At the RPA@r2SCAN level, F<sub>4</sub>In<sub>3</sub>Tl (I4mm) (remark: doubtful: the cell and its end members may not have kept one structure) shows a mixing enthalpy with respect to P4/nmm TlF and P4/nmm InF of -13.35 meV per atom.